Simulation summary

Within r2SCAN+D3(BJ)-ATM, the neutral Al self-interstitial in CsH₄AlO₂F₄ (C2/c) (supercell size: 24 atoms, reference: pure elements) is found to have a formation energy E_f of 1.7 eV.
Within WC, the neutral P self-interstitial in BPSe₄ (I-4) (supercell size: 30 atoms, reference: pure elements) (remark: doubtful: it includes the strain energy of another functional's geometry) is found to have a formation energy E_f of 1.5 eV.
Within SevenNet-0 (machine-learned potential), a neutral vacant Pb site (site 1 of 4) in Pb₇S₂Se₂Te₃ (C2/m) (supercell size: 42 atoms, reference: pure elements) is found to have a formation energy E_f of 1.1 eV.
Within r²SCAN, a neutral B interstitial in Ca₃YAl₈ (P3m1) (supercell size: 36 atoms, reference: pure elements) is found to have a formation energy E_f of 1.4 eV.
Within LDA, the neutral Sb self-interstitial in Zr₁₀AlSnSb₄ (C2) (supercell size: 32 atoms, reference: pure elements) (remark: doubtful: it includes the strain energy of another functional's geometry) is found to have a formation energy E_f of 2.0 eV.
A neutral Cs vacancy in Cs2BaSn2S4 (C2/m) (27-atom cell, from the pure elements) was studied in PET-OMAD-S (machine-learned potential), where its formation energy E_f equals 2.0 eV.
Within PET-OMat-S (machine-learned potential), a neutral vacant Zn site in Ni₉ZnSi₂ (P4/mmm) (supercell size: 48 atoms, reference: pure elements) is found to have a formation energy E_f of 2.4 eV.
Within MACE-MPA-0 (machine-learned potential), a neutral vacant Rb site in RbFeSe₂ (C2/c) (supercell size: 32 atoms, reference: pure elements) is found to have a formation energy E_f of 2.2 eV.
Within SevenNet-0 (machine-learned potential), a neutral vacant Ir site (14-fold site) in Mg₂Ta₂Ir₃ (R-3m) (supercell size: 28 atoms, reference: pure elements) is found to have a formation energy E_f of 2.0 eV.
The neutral Nb self-interstitial in Nb₁₀Si₆C (P-31m) (supercell size: 34 atoms, reference: pure elements) was studied in MACE-MPA-0 (machine-learned potential), where its formation energy E_f equals 4.3 eV.
Within GGA-PBEsol, a neutral vacant Al site in ScGa₂AlN₄ (Amm2) (supercell size: 32 atoms, reference: pure elements) is found to have a formation energy E_f of 9.0 eV.
A neutral vacant vanadium site in V₃Ag₂SbS₆ (P-62m) (supercell size: 36 atoms, reference: pure elements) was studied in GGA-PBEsol, where its formation energy E_f equals 5.1 eV.
A neutral vacant O site (2-fold site) in Hg₂Sb₂O₇ pyrochlore (supercell size: 44 atoms, reference: pure elements) was studied in optB88-vdW (remark: doubtful: it includes the strain energy of another functional's geometry), where its formation energy E_f equals 2.7 eV.
A neutral vacant P site (site 1 of 3) in ordered InP₀.₅Sb₀.₅ (Pm) (supercell size: 24 atoms, reference: pure elements) was studied in OFR2 (remark: doubtful: it includes the strain energy of another functional's geometry), where its formation energy E_f equals 2.2 eV.
Within HSE, a neutral In-on-Ag antisite (site 2 of 3) in AuAg5In2 (Pbam) (32-atom cell, from the pure elements) (remark: doubtful: it includes the strain energy of another functional's geometry) is found to have a formation energy E_f of 0.3 eV.
A neutral P vacancy (site 3 of 5) in Ba2P7Br (P21/m) (40-atom cell, from the pure elements) was studied in GGA-PBEsol, where its formation energy E_f equals 2.3 eV.
Within HSE, a neutral Ag antisite on the Sr site in BaSrAgSb (F-43m) (supercell size: 32 atoms, reference: pure elements) (remark: doubtful: it includes the strain energy of another functional's geometry) is found to have a formation energy E_f of 2.2 eV.
A neutral Ir antisite on the Ta site in TaNb₂Ir (P4₂/mmc) (supercell size: 32 atoms, reference: pure elements) was studied in r²SCAN, where its formation energy E_f equals 0.0 eV.
Within PET-OMAD-S (machine-learned potential), a neutral vacant Ge site (site 1 of 3) in ordered Sn₀.₅Ge₁.₅C (P3m1) (supercell size: 24 atoms, reference: pure elements) is found to have a formation energy E_f of 0.7 eV.
A neutral vacant In site (next to 2 As and 2 P) in In₂Ga₄PAs₅ (Cm) (supercell size: 36 atoms, reference: pure elements) was studied in rev-vdW-DF2 (remark: doubtful: it includes the strain energy of another functional's geometry), where its formation energy E_f equals 3.1 eV.
A neutral Sb vacancy (site 7 of 8) in In2GaAlSb4 (Pm) (32-atom cell, from the pure elements) was studied in r2SCAN+SOC (remark: doubtful: it includes the strain energy of another functional's geometry), where its formation energy E_f equals 2.4 eV.
Within rev-vdW-DF2, a neutral vacant Se site (site 3 of 6) in ZrTiSe₃Te (Pm) (supercell size: 24 atoms, reference: pure elements) (remark: doubtful: it includes the strain energy of another functional's geometry) is found to have a formation energy E_f of 3.3 eV.
Within WC, a neutral Ag vacancy (site 1 of 2) in MgAg2MnO4 (P2/m) (32-atom cell, from the pure elements) (remark: doubtful: it includes the strain energy of another functional's geometry) is found to have a formation energy E_f of 1.7 eV.
Within r2SCAN+D3(BJ)+SOC, a neutral vacant Mo site in V₃Mo (Fm-3m) (in the vanadium-rich limit, using a cell of 32 atoms) is found to have a formation energy E_f of 3.5 eV.
A neutral Rh antisite on the Ta site in TaRu₂Rh (P4/mmm) (supercell size: 32 atoms, reference: pure elements) was studied in r²SCAN, where its formation energy E_f equals 2.0 eV.
A neutral vacant In site (next to 1 Ga and 3 Te) in InGaSeTe (R3m) (supercell size: 32 atoms, reference: pure elements) was studied in HSE06+D3(BJ) (remark: doubtful: it includes the strain energy of another functional's geometry), where its formation energy E_f equals 3.1 eV.
Within PET-OMat-S (machine-learned potential), a neutral vacant Ge site (site 3 of 8) in ordered Sn₀.₂₅Si₀.₂₅Ge₀.₅ (P1) (supercell size: 32 atoms, reference: pure elements) is found to have a formation energy E_f of 1.8 eV.
A neutral Mo-on-Ti antisite in Ti2MoBi (P4/mmm) (32-atom cell, from the pure elements) was studied in LDA (remark: doubtful: it includes the strain energy of another functional's geometry), where its formation energy E_f equals 1.3 eV.
Within r2SCAN+D3(BJ), a neutral vacant Nb site in NbTeBr₃ (P2/c) (supercell size: 40 atoms, reference: pure elements) is found to have a formation energy E_f of 3.9 eV.
A neutral Sb vacancy (next to 4 Ga) in InGa4As2Sb3 (Cm) (30-atom cell, from the pure elements) was studied in r²SCAN (remark: doubtful: it includes the strain energy of another functional's geometry), where its formation energy E_f equals 3.3 eV.
Within GGA-PBEsol, a neutral Mg antisite on the Al site in Mg₂Ir₅AlB₂ (P4/mbm) (supercell size: 40 atoms, reference: pure elements) is found to have a formation energy E_f of 1.7 eV.
A neutral Ag vacancy in SrLa2Ag2Al7 (C2/m) (36-atom cell, from the pure elements) was studied in GGA-PBEsol, where its formation energy E_f equals 1.1 eV.